- TlRuLa3 [#176]: DFT-r2SCAN lightness (L*) 76, a* value 5, CIELAB b* 1, colour coordinate C* (CIELAB) 5
- Cu2Tl2SeS3 [#5]: DFT-r2SCAN lightness (L*) 62, a* value 2, CIELAB b* 10, colour coordinate C* (CIELAB) 10
- Bi2GaSr [#129]: r²SCAN+rVV10 lightness (L*) 79, a* value -1, CIELAB b* -3, colour coordinate C* (CIELAB) 3
- LaIr2Zn5 [Immm]: DFT-r2SCAN lightness (L*) 83, a* value 0.00, CIELAB b* 6, colour coordinate C* (CIELAB) 6